Computed values

Q: What does r²SCAN+SOC give for the (0001) surface of Nb4W3 [R-3m] (6.5 Å film)?
A: The work function is 4.12 eV.

Q: What does rVV10 give for a two-dimensional (2D) nanosheet of ZrMoS2Te2 [#8] (2-layer) (remark: doubtful)?
A: The work function is 5.79 eV.

Q: What does r2SCAN give for the (10-10) surface of Sc4RhPd2Ag [#166] (film 4.0 angstroms in thickness)?
A: The work function is 3.20 eV.

Q: What does r2SCAN give for the (100) surface of EuIn4 [C2/m] (11.1 Å film)?
A: The work function is 3.98 eV.

Task: estimate the BEEF-vdW result for the (010) surface of Sc3Ru2Co [#65] (film 19.9 angstroms in thickness).
Answer: work function 4.33 eV

Q: What does LDA give for germanium on the gallium site (GeGa) (next to 1 In, 2 S and 1 Se) in a sheet of In3Ga3SSe5 (site fraction 1/9) (remark: doubtful)?
A: The work function is 4.86 eV.

Q: What does r²SCAN+SOC give for the (110) surface of L10 CoNi (film 8.6 angstroms in thickness)?
A: The work function is 4.69 eV.

Q: What does r2SCAN give for the (110) surface of Pd3NiCu2 [P4/mmm] (4.1 Å film)?
A: The work function is 4.98 eV.

Task: estimate the r2SCAN result for the (001) surface of CaIn3Bi2 [#15] (film 17.9 angstroms in thickness) (remark: doubtful: the cells may differ in a second way, such as a distortion that only some of them made, so their differences needn't come from the stated change).
Answer: work function 3.97 eV

Task: estimate the r²SCAN+SOC result for the (110) surface of TiAgAl2 [#99] (film 10.5 angstroms in thickness).
Answer: work function 4.11 eV

Task: estimate the r2SCAN result for a (010) film of FeCoSi (about 7 Å thick) (remark: doubtful).
Answer: work function 4.67 eV

Task: estimate the HSE06 result for the (110) surface of Rh4CoGa5 [P4/mmm] (6.3 Å film) (remark: doubtful).
Answer: work function 4.63 eV